Calculated properties

We ran LDA on 24R-SiC (+1.5% uniaxial strain along [0001]) and found that its energy relative to the unstrained structure is 3.840 meV atom⁻¹ and its uniaxial stress σ (positive in tension) is 8.032 GPa. When tetragonal NaLaTi2O6 (I-42m) (-1.5% uniaxial strain along [001]) is calculated with PBEsol, the energy relative to the unstrained structure is 2.461 meV atom⁻¹ and the uniaxial stress σ (positive in tension) is -4.517 GPa.